Computed values

tetragonal Cu2Al in I41/amd, (001) slab, thickness t = 22.2 Å / vdW-DF3-opt1 / work function 4.56 eV
CoPt2Ni2 in R3m, (11-20) surface, 9.2 Å film / DFT (PBEsol) / work function 4.87 eV
rhombohedral TaMoN in R3m, (11-20) slab, thickness t = 5.9 Å / hybrid DFT (HSE06) / work function 3.17 eV
tetragonal TaNbCrFe in P4mm, (110) slab, thickness t = 4.3 Å / DFT (PBEsol) / work function 4.46 eV